Calculated properties

Bi2SiN2O2 (P-3m1), on the lattice of Bi2CN2O2
functional: GGA-PBEsol
mean electron effective mass: 0.56 electron masses

Li₂Ga₂S₃Te (C2, No. 5)
functional: PBEsol+D3(BJ)
mean electron effective mass: 0.34 electron masses

InAl₃P₃Sb (Pmm2, No. 25), +2% strain along [001], no Poisson relaxation
functional: r²SCAN
mean electron effective mass: 0.31 electron masses

GaAl₄N₅ (I4/m, No. 87)
functional: HSE
remark: doubtful
mean electron effective mass: 0.42 electron masses